MACE-MPA-0 (machine-learned potential) gives In3GaTe4 (I422) (remark: doubtful: the cell and its end members may not have kept one structure) a ΔE_mix vs. I4/mcm InTe and I4/mcm GaTe of 30.84 meV atom⁻¹.